Within CCSD(T)//ωB97X-D3(BJ), the gas-phase dissociative ionization e⁻ + Mo(C6H6) → Mo + C6H6⁺ + 2 e⁻ (remark: not checked against measurements; a large triples correction) is found to have a thermochemical threshold energy at 0 K of 10.54 eV.
Si replacing Hf paired with Mg replacing Hf in ferroelectric orthorhombic hafnia (in its lowest form at each charge) was studied in HSE06 hybrid DFT (remark: it may have changed its form; not checked against measurements), where its change in formation energy at +2% biaxial strain in the (001) plane (charge -2, Fermi level at the valence band top) equals -68 meV.
the gas-phase reaction ZnH2 + NH3 → ZnH(NH2) + H2 was studied in ωB97M-V//PBE0-D3(BJ) (remark: not checked against measurements), where its reaction enthalpy at 298 K equals -8.3 kJ/mol, its Gibbs energy of reaction at 298 K and 1 bar equals -8 kJ/mol, its Gibbs energy of reaction at 500 K and 1 bar equals -8 kJ/mol and its Gibbs energy of reaction at 700 K and 1 bar equals -10 kJ/mol.
an O vacancy holding one H in amorphous InGaZnO4 (cooled at 270 K/ps) was studied in DD-PBE0 (remark: a learned potential made the glass; not checked against measurements), where its standard deviation over sites of the reaction energy per H of filling the vacancy from H2 gas (charge 0 when empty and +1 when filled, Fermi level at the conduction band minimum) equals 0.30 eV and its standard deviation over sites of the reaction energy per H of filling the vacancy from H2 gas (charge +2 when empty and +1 when filled, Fermi level at the conduction band minimum) equals 0.52 eV.
ε-Cu3Sn (#59) (with the a axis shorter than b) was studied in r2SCAN + Boltzmann transport (remark: this method missed its lab check), where its electron mean free path at 295 K, as ρλ over the phonon-limited resistivity (along a) equals 17.6 nm, its electron mean free path at 295 K, as ρλ over the phonon-limited resistivity (along b) equals 15.3 nm, its electron mean free path at 295 K, as ρλ over the phonon-limited resistivity (along c) equals 14.9 nm, its current-weighted electron mean free path at 295 K (along a) equals 18.5 nm, its current-weighted electron mean free path at 295 K (along b) equals 16.0 nm and its current-weighted electron mean free path at 295 K (along c) equals 15.7 nm.
tBuNH2 adsorbed on bare NiAl(110) (coverage 1.08 per nm², intact) was studied in rev-vdW-DF2, where its shortest bond from adsorbate N to surface Al equals 2.11 Å.
N on the Si site in β-silicon nitride (charge +2, Cs symmetry, local vibrational mode: the highest of 4) was studied in r2SCAN meta-GGA, where its harmonic wavenumber equals 1201 cm-1, its harmonic wavenumber (¹⁵N in place of ¹⁴N at the defect's N) equals 1178 cm-1 and its harmonic wavenumber (¹⁵N in place of ¹⁴N at an N 1.35 Å from the defect's N) equals 1195 cm-1.
SiH2I on Ni/Si-terminated NiSi(111) with preadsorbed Cp (1.9 nm⁻²) (1.54 nm² cell) was studied in optB88-vdW//rev-vdW-DF2 (remark: the same calculation in rev-vdW-DF2 missed its lab check on clean surfaces; the clean surface's cell may differ in width), where its change in adsorption energy from the clean surface (positive if weaker) equals -0.10 eV.
An N atom (bonded to H and 2 C) of intact adsorbed imidazole on Cu(111) (clean surface) (coverage 1.14 per nm²) was studied in r2SCAN+rVV10, where its bond length N-H equals 1.01 Å, its shortest bond length N-C equals 1.35 Å, its longest bond length N-C equals 1.38 Å and its height above the adsorbate-free surface's top heavy atom equals 4.2 Å.
Within r2SCAN meta-GGA, a Zn atom (bonded to 5 O; 3.95 Å from the defect) at interstitial H (charge -1; as H on metal; nearest metals Ga at 1.6 Å, In at 2.5 Å, Zn at 3.3 Å, Zn at 3.3 Å and In at 3.3 Å) in amorphous mixed oxide of indium, gallium and zinc in the atomic proportions 2:2:1 (remark: not checked against measurements; a learned potential made the glass; usually not the lowest form at this charge; without the cell's charged background, about 0.2 eV higher per unit of positive charge; with the core hole its sign may differ) is found to have an initial-state Zn 1s binding-energy shift (relative to its element's mean in the defect-free film) of -0.19 eV and an initial-state Zn 1s binding-energy shift (relative to the same atom without the defect) of -0.12 eV.
The removal of one surface atom as AlCl3(g) on Cl/Al(111) with 7.3 Cl atoms nm⁻² adsorbed on the originally clean surface (0.83 nm² cell) was studied in RPBE//r2SCAN+rVV10 (remark: not checked against measurements; a rebuilt layer, which a real surface needn't reach; an upper bound), where its removal energy (at the easiest site found, with any ligands taken from the surface) equals 0.57 eV.
a free-standing (101) film of 6 cation layers cut from tetragonal (P42/nmc) Hf0.5Zr0.5O2 (indexed on a 3.6 × 3.6 × 5.2 Å cell, Hf and Zr in alternate planes, bare, doped with 2 Gd for Hf and 1 O vacancy per 45 Å² cell, dopants in the second cation layer) was studied in PBEsol on r2SCAN+rVV10 geometries (remark: the same calculation in r2SCAN+rVV10 missed its lab check; the doped film is only metastable with the dopants in the middle), where its segregation energy from the film's middle (negative if favorable) equals -0.482 eV per Gd.
The band of the O-H stretch of hydrogen-bonded OH bonded to Si (the lower in wavenumber of 2 such; one mode per cell) at the reacting site after the step O-H* + SiPh(OMe)3 → O-SiPh(OMe)2* + MeOH on hydroxylated α-cristobalite SiO2(101) (single silanols, 4.9 OH/nm²) (1.6 nm² cell) was studied in r2SCAN+rVV10 (remark: such values missed their lab check in r2SCAN+rVV10; the product may have lower forms; rough for a hydrogen-bonded group), where its anharmonic wavenumber (Morse estimate) equals 3101 cm-1.
Within r2SCAN meta-GGA, L12 Al3Sc Σ5 (210)[001] STGB containing Ni substituted for Sc (0.89 solute atoms per nm²) (remark: not checked against measurements) is found to have a segregation energy from the same sort of site in bulk Al3Sc (negative if bound) (most stable site) of -1.21 eV.
The reaction MoO2Cl2 → MoO2Cl* + Cl* at a full inhibitor layer of benzotriazole (bound by benzotriazole → C6H5N3*; 2.0 per nm²) on bare Mo(110) slab (1.54 nm² cell, gas at 10 Pa) was studied in transition-state theory on optB88-vdW//r2SCAN+rVV10 (remark: not checked against measurements; the inhibitors move aside, over an unknown barrier; the product can fall back, so it assumes a further step that takes 1 s; with estimated vibrations), where its log10 of the net rate per site in s⁻¹, ignoring competing reactions (250 °C) equals -4.4, its log10 of the net rate per site in s⁻¹, ignoring competing reactions (400 °C) equals -3.5 and its log10 of the net rate per site in s⁻¹, ignoring competing reactions (550 °C) equals -2.8.
Within harmonic transition-state theory on RPBE//rev-vdW-DF2, the reaction Ru(tmm)(CO)2* → Ru(tmm)(CO)* + CO* on Ru(10-11) (tmm: trimethylenemethane) is found to have a log10 of the forward rate constant in s⁻¹ (200 °C) of 13.0, a log10 of the forward rate constant in s⁻¹ (300 °C) of 13.1, a log10 of the forward rate constant in s⁻¹ (400 °C) of 13.1 and a log10 of the backward rate constant in s⁻¹ (300 °C, per site at unit coverages) of 7.8.